Relaxed structures from a DFT study of Sn on Ga's site next to Zn on Ga's site in Ga2O3 (C2/m); on the Ga site with 4 O at a mean 1.84 Å and the Ga site with 6 O at a mean 2.00 Å

They can include metastable forms, forms that only their symmetry keeps from distorting, and reference structures, such as a clean host or a free molecule. Many lattices were held, and may come from another functional. Learned potentials proposed many of the starting structures, and made any amorphous part.

A supercell with the defect (66 Ga, 102 O, 1 Sn and 1 Zn atoms, charge +1, net moment 1 μB), relaxed in HSE06:
170
Lattice="-3.3507 -4.5598 -11.2842 -1.3888 -12.1593 5.641 -10.8679 6.0797 -5.6454" pbc="T T T"
Ga -13.544 1.496 -15.316
O -13.062 -4.567 -13.508
O -13.062 -1.542 -13.504
O -13.05 1.479 -13.53
Ga -10.181 -3.043 -12.95
Ga -10.17 0 -12.959
O -9.191 -4.559 -12.662
O -9.19 -1.532 -12.671
Ga -13.412 -6.073 -12.364
Ga -13.406 -3.06 -12.343
Ga -13.405 -0.067 -12.33
O -11.518 -6.074 -11.677
O -11.522 -3.043 -11.652
O -11.527 0.008 -11.657
O -5.388 -4.565 -11.645
O -13.551 -7.625 -10.911
O -7.455 -6.087 -10.916
O -13.572 -4.569 -10.935
O -7.449 -3.048 -10.924
O -13.575 -1.524 -10.928
Ga -11.651 -7.523 -10.326
Ga -5.566 -6.092 -10.239
Ga -11.688 -4.537 -10.234
Ga -5.563 -3.041 -10.25
Ga -11.676 -1.515 -10.244
Ga -11.657 1.515 -10.184
O -9.782 -7.608 -9.898
O -3.647 -6.099 -9.919
O -9.777 -4.561 -9.916
O -9.771 -1.52 -9.918
O -9.756 1.517 -9.906
Ga -8.766 -9.118 -9.609
Ga -8.785 -6.075 -9.608
Ga -8.786 -3.042 -9.623
Ga -8.768 -0.008 -9.634
O -12.025 -12.165 -9.1
O -11.971 -9.118 -9.077
O -5.894 -7.605 -9.075
O -12.026 -6.073 -9.101
O -5.898 -4.566 -9.097
O -12.038 -3.026 -9.085
O -5.899 -1.519 -9.094
O -12.029 0 -9.076
O -12.045 3.042 -9.04
O -8.267 -12.184 -7.86
O -8.288 -9.119 -7.851
O -8.269 -6.051 -7.856
O -8.321 -3.036 -7.851
O -8.316 -0.008 -7.856
Ga -5.438 -10.647 -7.306
Ga -5.434 -7.61 -7.304
Ga -11.561 -6.079 -7.318
Ga -5.501 -4.598 -7.323
Ga -11.575 -3.031 -7.311
Ga -5.496 -1.487 -7.322
Ga -11.571 0.003 -7.299
Ga -11.565 3.042 -7.276
Zn -11.446 -9.118 -7.126
O -4.45 -12.171 -7.012
O -10.502 -10.727 -7.024
O -4.446 -9.129 -7.015
O -10.501 -7.508 -7.022
O -4.447 -6.077 -7.026
O -10.587 -4.544 -7.028
O -4.529 -3.042 -7.044
O -10.585 -1.515 -7.02
O -10.576 1.519 -7.017
O -10.574 4.566 -7.007
Ga -8.669 -13.682 -6.696
Ga -8.647 -10.655 -6.708
Ga -8.645 -7.584 -6.705
Ga -8.683 -4.555 -6.69
Sn -2.557 -3.04 -6.651
Ga -8.68 -1.52 -6.695
Ga -8.664 1.51 -6.703
O -6.768 -13.697 -6.004
O -6.772 -10.646 -6.007
O -6.77 -7.594 -6.007
O -12.916 -6.088 -6.015
O -6.785 -4.553 -5.998
O -6.79 -1.513 -6.005
O -6.776 1.519 -6.009
O -12.926 -9.119 -5.89
O -8.815 -12.183 -5.281
O -8.819 -9.121 -5.288
O -8.817 -6.057 -5.273
O -2.737 -4.593 -5.255
O -8.837 -3.036 -5.282
O -2.737 -1.483 -5.256
O -8.837 0.001 -5.29
O -8.829 3.045 -5.292
Ga -6.95 -12.155 -4.606
Ga -6.945 -9.12 -4.604
Ga -6.951 -6.08 -4.596
Ga -6.953 -3.041 -4.603
Ga -6.955 0.002 -4.6
Ga -6.947 3.018 -4.592
Ga -13.045 -7.594 -4.545
O -5.036 -12.145 -4.279
O -5.032 -9.114 -4.275
O -11.144 -7.607 -4.259
O -5.041 -6.086 -4.269
O -11.158 -4.568 -4.272
O -5.027 -3.034 -4.29
O -11.162 -1.526 -4.274
O -5.043 0.017 -4.272
O -11.16 1.514 -4.279
O -5.032 -15.203 -4.241
Ga -4.067 -13.662 -4.031
Ga -4.043 -10.628 -3.991
Ga -10.144 -9.127 -3.992
Ga -4.044 -7.599 -3.979
Ga -10.159 -6.082 -3.99
Ga -10.176 -3.045 -3.987
Ga -10.176 -0.006 -3.996
Ga -10.166 3.025 -3.994
Ga -4.085 -4.567 -3.942
Ga -4.084 -1.501 -3.942
O -7.284 -10.639 -3.44
O -7.291 -7.601 -3.444
O -7.273 -4.554 -3.436
O -7.28 -1.522 -3.447
O -7.301 1.513 -3.438
O -3.572 -13.639 -2.245
O -3.582 -10.617 -2.217
O -9.704 -9.131 -2.215
O -3.587 -7.587 -2.207
O -9.713 -6.084 -2.207
O -3.596 -4.556 -2.19
O -9.715 -3.045 -2.209
O -3.593 -1.517 -2.191
O -3.579 1.514 -2.207
Ga -6.827 -10.635 -1.668
Ga -6.811 -7.603 -1.684
Ga -6.818 -4.559 -1.667
Ga -6.816 -1.516 -1.681
O -5.836 -12.164 -1.385
O -5.834 -9.121 -1.376
O -5.841 -6.081 -1.364
O -11.967 -4.561 -1.359
O -5.841 -3.037 -1.367
Ga -10.054 -7.62 -1.08
Ga -10.054 -4.564 -1.063
Ga -3.927 -12.091 -1.043
Ga -3.926 -9.098 -1.049
Ga -3.929 -6.078 -1.034
Ga -3.931 -3.037 -1.029
Ga -3.933 0.006 -1.038
O -2.044 -9.116 -0.366
O -8.162 -7.607 -0.392
O -2.041 -6.078 -0.36
O -8.154 -4.56 -0.362
O -2.044 -3.04 -0.35
O -4.096 -10.633 0.36
O -4.099 -7.593 0.365
O -10.199 -6.054 0.376
O -4.095 -4.56 0.369
Ga -2.195 -10.638 1.039
Ga -2.205 -7.601 1.049
Ga -8.299 -6.157 0.958
Ga -2.204 -4.564 1.056
O -6.424 -9.113 1.366
O -6.43 -6.068 1.386
Ga -5.434 -10.629 1.665
Ga -5.431 -7.599 1.672
O -2.543 -12.155 2.209
O -2.539 -9.128 2.198
O -2.54 -6.085 2.206
Ga -2.09 -12.156 3.984
Ga -2.096 -9.126 3.97
